Computed values

Q: What does MS-B86bl give for L10 VRh?
A: The DOS within ~0.2 eV of E_F is 1.048 states/eV per atom and the mean Fermi speed is 4.500 10⁵ m/s.

Q: What does mTASK give for the palladium aluminum silicide PdAl₄Si (space group R3̄m)?
A: The DOS within ~0.2 eV of E_F is 0.260 states/eV per atom.

Task: estimate the HISS+SOC result for the tantalum ruthenium cobalt silicide Ta₂RuCoSi₂ (space group R3̄m).
Answer: DOS within ~0.2 eV of E_F 0.735 states/eV per atom

Q: What does WC give for the (101̄0) surface of Ba₂SrAu₆ intermetallic (space group P6/mmm) (7.1 Å thin film)?
A: The DOS within ~0.2 eV of E_F is 0.292 states/eV per atom.

Q: What does DFT (LDA) give for the (112̄0) surface of nickel gold indium antimonide Ni₂AuInSb (space group P3m1) (8.5 Å thin film)?
A: The DOS within ~0.2 eV of E_F is 0.540 states/eV per atom.

Q: What does WC give for the (0001) surface of D019 La₃Al (8.1 Å thin film)?
A: The DOS within ~0.2 eV of E_F is 1.239 states/eV per atom.

Task: estimate the r2SCAN+D3(BJ) result for the (100) surface of Hf₅C₄N (space group C2/m) (14.1 Å thin film).
Answer: DOS within ~0.2 eV of E_F 0.307 states/eV per atom

Q: What does DFT (r2SCAN) give for AgCuSb (space group P4/nmm)?
A: The DOS within ~0.2 eV of E_F is 0.323 states/eV per atom.

Task: estimate the DFT (PBEsol) result for the (110) surface of zirconium zinc nitride Zr₃ZnN (space group Cmcm) (12.7 Å thin film).
Answer: DOS within ~0.2 eV of E_F 0.906 states/eV per atom

Q: What does DFT (r2SCAN) give for the (100) surface of HfTi2N (space group Cmmm) (4.6 Å film)?
A: The DOS within ~0.2 eV of E_F is 1.265 states/eV per atom.

Task: estimate the hybrid DFT (HSE06) result for the (11-20) surface of BaPdAgZn (space group R3m) (9.0 Å film) (remark: doubtful).
Answer: DOS within ~0.2 eV of E_F 0.353 states/eV per atom

Task: estimate the DFT (r2SCAN) result for LaZnAl intermetallic (space group C2/m).
Answer: DOS within ~0.2 eV of E_F 0.413 states/eV per atom

Q: What does DFT (PBEsol) give for the (110) surface of Cr₂Rh₃Zn intermetallic (space group P4/mmm) (8.5 Å thin film)?
A: The DOS within ~0.2 eV of E_F is 1.300 states/eV per atom, the DOS spin polarization near E_F is 46.29 % and the largest on-site spin moment is 2.739 μ_B.

Task: estimate the MVS result for Mg3La4Ge (space group P4/mmm).
Answer: DOS within ~0.2 eV of E_F 0.838 states/eV per atom

Task: estimate the DFT (LDA) result for a (001) film of FeF2 (about 10 Å thick, with H for the outermost F).
Answer: DOS within ~0.2 eV of E_F 0.451 states/eV per atom, DOS spin polarization near E_F -77.75 % and largest on-site spin moment 3.651 μ_B

Q: What does hybrid DFT (HSE06) give for the (11-20) surface of Y2PTe (space group R-3m) (8.1 Å film)?
A: The DOS within ~0.2 eV of E_F is 0.400 states/eV per atom.

Q: What does DFT (PBEsol) give for the (100) surface of IrPt₄Pd₃ intermetallic (space group I4/mmm) (9.7 Å thin film) (remark: doubtful)?
A: The DOS within ~0.2 eV of E_F is 1.725 states/eV per atom.

Q: What does hybrid DFT (HSE06) give for the (0001) surface of V₄W intermetallic (space group R3̄m) (13.0 Å thin film)?
A: The DOS within ~0.2 eV of E_F is 0.946 states/eV per atom.

Q: What does hybrid DFT (HSE06) give for Ti2Au3 (space group P4/nmm)?
A: The DOS within ~0.2 eV of E_F is 0.321 states/eV per atom, the DOS spin polarization near E_F is 14.33 % and the largest on-site spin moment is 0.609 μ_B.

Task: estimate the DFT (r2SCAN) result for Ti₃MoAl₂ intermetallic (space group P3̄m1).
Answer: DOS within ~0.2 eV of E_F 0.395 states/eV per atom

Q: What does DFT (LDA) give for the (112̄0) surface of lanthanum gallium germanide LaGa₂Ge₂ (space group P3̄m1) (4.4 Å thin film) (remark: doubtful)?
A: The DOS within ~0.2 eV of E_F is 0.357 states/eV per atom.

Task: estimate the r2SCAN+D3(BJ) result for the (11-20) surface of TiTa6Nb2 (space group P-3m1) (9.2 Å film) (remark: doubtful).
Answer: DOS within ~0.2 eV of E_F 1.342 states/eV per atom

Task: estimate the HISS result for a thin film exposing the (001) face of yttrium manganese germanide YMnGe (thickness: approx. 14 Å, indexing: ordered cell).
Answer: DOS within ~0.2 eV of E_F 0.217 states/eV per atom, DOS spin polarization near E_F -56.00 % and largest on-site spin moment 4.015 μ_B

Q: What does HSEsol give for the (100) surface of MgNb2Ir2 (space group P4/mbm) (11.5 Å film)?
A: The DOS within ~0.2 eV of E_F is 0.646 states/eV per atom.